Simulation summary

CaMgIn (space group I4/mmm), Cd substitutional on Mg, 1 in 10 by r²SCAN => a-axis length 4.622 Å, c lattice constant 15.83 Å, average bond length at the dopant site (8 nearest neighbors) 3.118 Å, change in average atomic volume -0.433 %
K2NaTa3O9 (space group P-3m1) by r²SCAN => a-axis length 5.623 Å, c lattice constant 6.883 Å
CaZn2Al2 (space group P4/nmm) by r²SCAN => a-axis length 4.159 Å, c lattice constant 11.11 Å, density ρ 3.887 g/cm³, mean nearest-neighbour (NN) spacing 2.669 Å, shortest nearest-neighbor distance 2.498 Å
Hf2WAl3 (space group R-3m) by r²SCAN => a-axis length 5.258 Å, c lattice constant 13.10 Å
SnGeSb4Te8, As substituting for Te (site 1 of 4) in a sheet, 1 in 16 by r²SCAN => a-axis length 4.261 Å, b lattice parameter 7.508 Å, height difference Δz between the highest and lowest atoms 10.90 Å, average bond length at the dopant site (6 nearest neighbors) 2.946 Å, change in the in-plane area per atom -0.605 %
GaAlPSb (space group P3m1) by r²SCAN => a-axis length 4.110 Å, c lattice constant 20.21 Å
ZrSn4S6Se4 (space group P3m1) by r2SCAN+D3(BJ) => a-axis length 3.723 Å, c lattice constant 30.20 Å
YFe2Ga2C (space group P4/mmm) by r²SCAN => a-axis length 3.833 Å, c lattice constant 5.499 Å
Ga3AlP2Sb2 (space group R3m) by r²SCAN => a-axis length 4.106 Å, c lattice constant 40.38 Å, density ρ 4.576 g/cm³, mean nearest-neighbour (NN) spacing 2.444 Å, shortest nearest-neighbor distance 2.355 Å
V5Si (space group Cmmm) by r²SCAN => a-axis length 4.077 Å, b lattice parameter 12.28 Å, c lattice constant 3.120 Å, density ρ 6.013 g/cm³, mean nearest-neighbour (NN) spacing 2.536 Å, shortest nearest-neighbor distance 2.504 Å
HfZrTaSi6 (space group P2), Pb substitutional on Ta, 1 in 4 by r²SCAN => a-axis length 4.917 Å, b lattice parameter 6.835 Å, c lattice constant 4.968 Å, average bond length at the dopant site (10 nearest neighbors) 3.026 Å, change in average atomic volume 3.129 %
LiTl2TiCl6 (space group R-3), Pb substituting for Tl, 1 in 8 by r²SCAN => a-axis length 7.043 Å, c lattice constant 17.12 Å, average bond length at the dopant site (12 nearest neighbors) 3.451 Å, change in average atomic volume 0.638 %